Within r2SCAN+rVV10, BaPd2Bi2 (I4/mmm) is found to have a resistivity times mean free path along worst axis of 18.6 ×10⁻¹⁶ Ω m². La2MnPt3Si4 (P-4m2, tetragonal) was studied in DFT-r2SCAN, where its magnetic moment equals 0.00 μB per atom.